According to r2SCAN on r2SCAN+rVV10 geometries, a Br atom (bonded to 3 F, and to O of the surface) of intact adsorbed BrF3 on hydroxylated α-Al2O3(0001), with 15.3 bridging OH per nm² (coverage 0.73 per nm²) (remark: less sure, as electrons probably drifted into a level that the hole pulls down) has a final-state partial charge on Br from Bader analysis, including the charge of the core hole of 1.46 e and a gain in QTAIM electron population of the adsorbate due to the core hole (exaggerates the charge transfer) of 0.53.
According to r2SCAN on r2SCAN+rVV10 geometries, a Br atom (bonded to Br) of intact adsorbed Br2 on (0001)-oriented β-Si3N4 with surface concentrations of 6.0 × 10¹⁴ NH2/cm² and 6.0 × 10¹⁴ NH/cm² (adsorbate coverage of 0.67 per nm²) (remark: less sure, as electrons probably drifted into a level that the hole pulls down) has a final-state partial charge on Br from Bader analysis, including the charge of the core hole of 0.18 e and a gain in QTAIM electron population of the adsorbate due to the core hole (exaggerates the charge transfer) of 0.44.
According to r2SCAN on r2SCAN+rVV10 geometries, a Br atom (in Br2HHfO; bonded to Hf; one of 2 alike) of the adsorbed product of the step O-HfBr3* + H2O → O-HfBr2(OH)* + HBr (earlier: HfBr4 binds at O-H and loses Br as HBr) on α-cristobalite SiO2(101) slab with single (Q3) silanols at a coverage of 4.9 nm⁻² (adsorbate coverage of 0.61 per nm²) (remark: the product may have lower forms) has a Bader atomic charge q(Br) in the electronic ground state of -0.60 e, a final-state partial charge on Br from Bader analysis, including the charge of the core hole of 0.14 e, a gain in QTAIM electron population of the adsorbate due to the core hole (exaggerates the charge transfer) of 0.13 and a spread of initial-state Br 3d5/2 binding-energy shifts over like sites (maximum minus minimum) of 0.32 eV.
At the r2SCAN meta-GGA level, Br substituting for Se at an intrinsic stacking fault (ISF) on (111) in ZnSe (zinc(II) selenide) (space group F-43m) (charge state +1) shows a net atomic charge of Br from Bader analysis, site nearest the fault plane of -0.59 e, a dNN(Br), site closest to fault plane of 2.699 angstrom, a Bader charge of Br far from the fault of -0.59 e and a shortest bond length of Br in the bulk-like region away from the fault of 2.695 angstrom.
According to r2SCAN on r2SCAN+rVV10 geometries, a Br atom (bonded to 2 Ru of the surface; one of 2 alike) of reacted Br2 (split into 2 × Br (on Ru)) on clean RuAl(110) surface (adsorbate coverage of 1.00 per nm²) (remark: other products may be lower) has a Bader atomic charge q(Br) in the electronic ground state of -0.42 e, a final-state partial charge on Br from Bader analysis, including the charge of the core hole of 0.00 e and a gain in QTAIM electron population of the adsorbate due to the core hole (exaggerates the charge transfer) of 0.62.
At the r2SCAN on r2SCAN+rVV10 geometries level, a Br atom (bonded to Al, and to 3 Cu of the surface) of intact adsorbed AlBr3 on adsorbate-free Cu(111) (adsorbate coverage of 1.14 per nm²) shows a Bader atomic charge q(Br) in the electronic ground state of -0.60 e, a final-state partial charge on Br from Bader analysis, including the charge of the core hole of -0.06 e and a gain in QTAIM electron population of the adsorbate due to the core hole (exaggerates the charge transfer) of 0.60.
According to r2SCAN on r2SCAN+rVV10 geometries, a Br atom (bonded to B; one of 3 alike) of gaseous boron tribromide (BBr3) (isolated gas-phase molecule) has a Bader atomic charge q(Br) in the electronic ground state of -0.58 e and a final-state partial charge on Br from Bader analysis, including the charge of the core hole of 0.12 e.
According to r2SCAN on r2SCAN+rVV10 geometries, a Br atom (bonded to Al of the surface) of reacted HBr (split into Br (on Al) and H (on N)) on clean AlN(10-10) surface (adsorbate coverage of 1.08 per nm²) (remark: other products may be lower) has a Bader atomic charge q(Br) in the electronic ground state of -0.81 e, a final-state partial charge on Br from Bader analysis, including the charge of the core hole of 0.02 e and a gain in QTAIM electron population of the adsorbate due to the core hole (exaggerates the charge transfer) of 0.17.
At the r2SCAN meta-GGA level, the point defect Br_{i} in CuAl2 (copper dialuminide) (space group I4/mcm) (most favorable site, Br coordination: 4 Al + 4 Cu, host Al off-lattice) shows a Br Bader charge of -1.16 e and a bromine atomic volume V from Bader partitioning of 23.3 Å^3.
At the r2SCAN on r2SCAN+rVV10 geometries level, a Br atom (bonded to Si of the surface) of reacted HBr (split into Br (on Si) and H (on Si)) on bare Si(100), with buckled dimers (p(2×2)) (coverage 0.85 per nm²) (remark: other products may be lower) shows a Bader atomic charge q(Br) in the electronic ground state of -0.68 e, a final-state partial charge on Br from Bader analysis, including the charge of the core hole of 0.03 e and a gain in QTAIM electron population of the adsorbate due to the core hole (exaggerates the charge transfer) of 0.29.
According to r2SCAN on r2SCAN+rVV10 geometries, a Br atom (in Br3Hf; bonded to Hf, and to Hf of the surface; Br-Hf 2.75 Å, Br-surface Hf 2.88 Å) of the adsorbed product of the step O-H* + HfBr4 → O-HfBr3* + HBr on monoclinic HfO2(-111) hydroxylated to 2.3 bridged and 2.3 terminal OH groups/nm² (adsorbate coverage of 0.76 per nm²) (remark: the product may have lower forms) has a Bader atomic charge q(Br) in the electronic ground state of -0.66 e, a final-state partial charge on Br from Bader analysis, including the charge of the core hole of 0.06 e and a gain in QTAIM electron population of the adsorbate due to the core hole (exaggerates the charge transfer) of 0.22.
According to r2SCAN meta-GGA, Br migration by the interstitial mechanism in Rh (space group Fm-3m) (at the highest saddle for diffusion in three dimensions, Br next to 6 Rh, host Rh displaced off the lattice sites) has a Br Bader charge of -0.03 e and a bromine atomic volume V from Bader partitioning of 13.1 Å^3.
At the r2SCAN on r2SCAN+rVV10 geometries level, a Br atom (bonded to 2 Zn of the surface) of reacted HBr (split into Br (on Zn) and H (on O)) on bare amorphous InGaZnO4 (coverage 0.86 per nm²) (remark: one small patch, and a learned potential made the glass; other products may be lower) shows a Bader atomic charge q(Br) in the electronic ground state of -0.55 e, a final-state partial charge on Br from Bader analysis, including the charge of the core hole of 0.12 e and a gain in QTAIM electron population of the adsorbate due to the core hole (exaggerates the charge transfer) of 0.33.
At the r2SCAN on r2SCAN+rVV10 geometries level, a Br atom (in Br3Si; bonded to Si, and to Ni of the surface) of reacted SiBr4 (split into Br3Si (on Ni and Si) and Br (on Si)) on NiSi(010) (clean surface, Pnma indexing, b = shortest axis) (adsorbate coverage of 0.89 per nm²) (remark: the thin slab distorts; the surface is metastable, as it has a lower form; other products may be lower) shows a Bader atomic charge q(Br) in the electronic ground state of -0.59 e, a final-state partial charge on Br from Bader analysis, including the charge of the core hole of -0.03 e and a gain in QTAIM electron population of the adsorbate due to the core hole (exaggerates the charge transfer) of 0.60.
At the r2SCAN on r2SCAN+rVV10 geometries level, a Br atom (in Br4Hf; bonded to Hf, and to W of the surface; one of 2 alike) of reacted HfBr4 (split into Br2Hf (on W) and 2 × Br (on W)) on bare W(110) (coverage 0.88 per nm²) (remark: other products may be lower) shows a Bader atomic charge q(Br) in the electronic ground state of -0.61 e, a final-state partial charge on Br from Bader analysis, including the charge of the core hole of -0.04 e and a gain in QTAIM electron population of the adsorbate due to the core hole (exaggerates the charge transfer) of 0.69.
According to r2SCAN meta-GGA, the point defect Br_{i} in Mo (molybdenum) (space group Im-3m) (additional low-lying site, Br in 8-fold Mo coordination, offset by 1.76 Å from the nearest unrelaxed Mo position) has a Br Bader charge of -0.77 e and a bromine atomic volume V from Bader partitioning of 15.0 Å^3.
According to r2SCAN meta-GGA, bromine diffusing interstitially in TiSi2 (titanium disilicide) (space group Fddd) (at the rate-limiting saddle point for three-dimensional migration, Br adjacent to 2 Ti and 6 Si, host Si shifted off the lattice sites, while at equilibrium Br replaces one Si and pushes it out) has a Br Bader charge of -0.85 e and a bromine atomic volume V from Bader partitioning of 18.4 Å^3.
At the r2SCAN on r2SCAN+rVV10 geometries level, a Br atom (bonded to 2 Ir of the surface; accepting an H bond from O) of reacted HBr (split into Br (on Ir) and H (on O)) on p(2×2)-O/Ir(111) (0.25 ML, fcc hollow) (adsorbate coverage of 0.98 per nm²) (remark: other products may be lower) shows a Bader atomic charge q(Br) in the electronic ground state of -0.26 e, a final-state partial charge on Br from Bader analysis, including the charge of the core hole of 0.09 e and a gain in QTAIM electron population of the adsorbate due to the core hole (exaggerates the charge transfer) of 0.65.